According to GW (G₀W₀@PBE), zinc blende boron nitride (at a pressure of 8 GPa) has a calculated Eg of 6.08 eV. As measured, BN (cubic (zincblende), F-43m) at ambient pressure has a band gap of 6.0 eV (indirect).